DFT-PBEsol gives MgCdSe2 [Amm2] (-0.5% biaxial strain in the (100) plane) a volume per atom of 27.9 Å^3/atom.
rev-vdW-DF2 predicts that orthorhombic TiMo3Se6Te2 [Imm2] (under 4 GPa) has a volume per atom of 20.4 Å^3/atom.